{"compound": "Si", "system": "C–N complex (CSi–NSi), net spin moment: 1 μB for charge 0, 0 μB for charge -1", "method": "HSE06 + one-dimensional multiphonon theory", "remark": "from an extrapolated curve; other routes probably dominate; such values missed their lab check badly, and real capture can be far faster", "direct MPE hole capture cross section at room temperature (initial charge -1) [cm²]": 6.8e-18, "direct MPE hole capture cross section at 150 K (initial charge -1) [cm²]": 2.1e-18, "direct MPE hole capture cross section at 450 K (initial charge -1) [cm²]": 2.5e-17, "nonradiative hole capture coefficient at room temperature, direct multiphonon emission, for a centre initially in charge state -1 [cm³/s]": 1.1e-10, "apparent activation energy E_σ for hole capture at charge -1, from the cross-section near 300 K [eV]": 0.07}